DFT results

Calculations on MoFr2F5 (P4/mmm, no. 123) with r²SCAN+U yield an electron mass (in the ab plane) of 0.49 m_e and an electron mass (along c) of 0.64 m_e.